Calculated properties

hexagonal ZrTa₆Sn₆ (P6/mmm, no. 191)
functional: r²SCAN
absorptive part of the interband relative permittivity at 3 eV: 17
absorptive part of the interband relative permittivity at 5 eV: 14

cubic MgAl₇ (Fm3̄m, no. 225)
functional: r²SCAN
absorptive part of the interband relative permittivity at 0.5 eV: 110
absorptive part of the interband relative permittivity at 0.75 eV: 88
absorptive part of the interband relative permittivity at 1 eV: 82
absorptive part of the interband relative permittivity at 1.25 eV: 37
absorptive part of the interband relative permittivity at 1.5 eV: 29
absorptive part of the interband relative permittivity at 2 eV: 37

orthorhombic Zn₃Al₁₃ (Amm2, no. 38)
functional: r²SCAN
absorptive part of the interband relative permittivity at 0.5 eV: 116
absorptive part of the interband relative permittivity at 0.75 eV: 76
absorptive part of the interband relative permittivity at 1 eV: 32
absorptive part of the interband relative permittivity at 1.25 eV: 22
absorptive part of the interband relative permittivity at 1.5 eV: 19
absorptive part of the interband relative permittivity at 2 eV: 33

tetragonal Sr₂Pt₄CuAl₃ (P4̄m2, no. 115)
functional: r²SCAN
absorptive part of the interband relative permittivity at 3 eV: 7.8
absorptive part of the interband relative permittivity at 5 eV: 4.3

BiGe5Te4 (I4/mmm)
functional: r²SCAN+rVV10
absorptive part of the interband relative permittivity at 0.5 eV: 72
absorptive part of the interband relative permittivity at 0.75 eV: 101
absorptive part of the interband relative permittivity at 1 eV: 137
absorptive part of the interband relative permittivity at 1.25 eV: 122
absorptive part of the interband relative permittivity at 1.5 eV: 83
absorptive part of the interband relative permittivity at 2 eV: 31

rhombohedral BaLa₂Ru (R3m, no. 160)
functional: r²SCAN
absorptive part of the interband relative permittivity at 0.5 eV: 48
absorptive part of the interband relative permittivity at 0.75 eV: 36
absorptive part of the interband relative permittivity at 1 eV: 26
absorptive part of the interband relative permittivity at 1.25 eV: 23
absorptive part of the interband relative permittivity at 1.5 eV: 20
absorptive part of the interband relative permittivity at 2 eV: 19

tetragonal LaIrPO (P4/nmm, no. 129)
functional: r²SCAN
absorptive part of the interband relative permittivity at 3 eV: 7.6
absorptive part of the interband relative permittivity at 5 eV: 5.3

tetragonal Rh₄Ga₃Ge (P4/mmm, no. 123)
functional: r²SCAN
absorptive part of the interband relative permittivity at 3 eV: 13
absorptive part of the interband relative permittivity at 5 eV: 5.5

MgNi4Sn (F-43m)
functional: r²SCAN
absorptive part of the interband relative permittivity at 0.5 eV: 123
absorptive part of the interband relative permittivity at 0.75 eV: 53
absorptive part of the interband relative permittivity at 1 eV: 48
absorptive part of the interband relative permittivity at 1.25 eV: 37
absorptive part of the interband relative permittivity at 1.5 eV: 23
absorptive part of the interband relative permittivity at 2 eV: 13

trigonal AgZnAl (P3m1, no. 156)
functional: r²SCAN
absorptive part of the interband relative permittivity at 3 eV: 11
absorptive part of the interband relative permittivity at 5 eV: 2.7

tetragonal MgPd₂Te (P4/mmm, no. 123)
functional: r²SCAN
absorptive part of the interband relative permittivity at 0.5 eV: 30
absorptive part of the interband relative permittivity at 0.75 eV: 14
absorptive part of the interband relative permittivity at 1 eV: 10
absorptive part of the interband relative permittivity at 1.25 eV: 9.8
absorptive part of the interband relative permittivity at 1.5 eV: 11
absorptive part of the interband relative permittivity at 2 eV: 10

hexagonal Y₃PdSn₃Ge₂ (P6̄2m, no. 189)
functional: r²SCAN
absorptive part of the interband relative permittivity at 0.5 eV: 104
absorptive part of the interband relative permittivity at 0.75 eV: 42
absorptive part of the interband relative permittivity at 1 eV: 32
absorptive part of the interband relative permittivity at 1.25 eV: 20
absorptive part of the interband relative permittivity at 1.5 eV: 23
absorptive part of the interband relative permittivity at 2 eV: 23

rhombohedral La₃Pt₂ (R3̄m, no. 166)
functional: r²SCAN+rVV10
absorptive part of the interband relative permittivity at 0.5 eV: 47
absorptive part of the interband relative permittivity at 0.75 eV: 47
absorptive part of the interband relative permittivity at 1 eV: 41
absorptive part of the interband relative permittivity at 1.25 eV: 34
absorptive part of the interband relative permittivity at 1.5 eV: 27
absorptive part of the interband relative permittivity at 2 eV: 13

hexagonal TmCo₄B (P6/mmm, no. 191)
functional: r²SCAN
absorptive part of the interband relative permittivity at 0.5 eV: 71
absorptive part of the interband relative permittivity at 0.75 eV: 57
absorptive part of the interband relative permittivity at 1 eV: 50
absorptive part of the interband relative permittivity at 1.25 eV: 38
absorptive part of the interband relative permittivity at 1.5 eV: 31
absorptive part of the interband relative permittivity at 2 eV: 23

cubic SrFeGa₃ (Pm3̄m, no. 221)
functional: r²SCAN
absorptive part of the interband relative permittivity at 3 eV: 19
absorptive part of the interband relative permittivity at 5 eV: 5.4

orthorhombic RuRhP (Pnma, no. 62)
functional: r²SCAN
absorptive part of the interband relative permittivity at 3 eV: 15
absorptive part of the interband relative permittivity at 5 eV: 11

monoclinic HfZr₄N (C2/c, no. 15)
functional: r²SCAN
absorptive part of the interband relative permittivity at 3 eV: 13
absorptive part of the interband relative permittivity at 5 eV: 7.7

orthorhombic Ba₂AgBi₃ (Pmm2, no. 25)
functional: r²SCAN+rVV10
absorptive part of the interband relative permittivity at 3 eV: 9.5
absorptive part of the interband relative permittivity at 5 eV: 6.3

orthorhombic Ti₂Co₃Ni₃ (Pmmm, no. 47)
functional: r²SCAN
absorptive part of the interband relative permittivity at 3 eV: 30
absorptive part of the interband relative permittivity at 5 eV: 7.3

orthorhombic Ba₃PdAs₄ (Immm, no. 71)
functional: r²SCAN+rVV10
absorptive part of the interband relative permittivity at 0.5 eV: 4.9
absorptive part of the interband relative permittivity at 0.75 eV: 4.1
absorptive part of the interband relative permittivity at 1 eV: 3.9
absorptive part of the interband relative permittivity at 1.25 eV: 8.8
absorptive part of the interband relative permittivity at 1.5 eV: 12
absorptive part of the interband relative permittivity at 2 eV: 8.8

tetragonal Zr₅Al₂Sb (I4/mcm, no. 140)
functional: r²SCAN
absorptive part of the interband relative permittivity at 0.5 eV: 67
absorptive part of the interband relative permittivity at 0.75 eV: 47
absorptive part of the interband relative permittivity at 1 eV: 30
absorptive part of the interband relative permittivity at 1.25 eV: 21
absorptive part of the interband relative permittivity at 1.5 eV: 17
absorptive part of the interband relative permittivity at 2 eV: 16

Ni2Ge (Pmmn)
functional: r²SCAN
absorptive part of the interband relative permittivity at 0.5 eV: 50
absorptive part of the interband relative permittivity at 0.75 eV: 42
absorptive part of the interband relative permittivity at 1 eV: 30
absorptive part of the interband relative permittivity at 1.25 eV: 27
absorptive part of the interband relative permittivity at 1.5 eV: 30
absorptive part of the interband relative permittivity at 2 eV: 20

rhombohedral Mn₂Te₂Se (R3̄m, no. 166)
functional: r²SCAN+rVV10
absorptive part of the interband relative permittivity at 3 eV: 7.5
absorptive part of the interband relative permittivity at 5 eV: 6.7

La6Ge3TeS2 (C2/m)
functional: r²SCAN+rVV10
absorptive part of the interband relative permittivity at 0.5 eV: 21
absorptive part of the interband relative permittivity at 0.75 eV: 16
absorptive part of the interband relative permittivity at 1 eV: 14
absorptive part of the interband relative permittivity at 1.25 eV: 12
absorptive part of the interband relative permittivity at 1.5 eV: 11
absorptive part of the interband relative permittivity at 2 eV: 7.7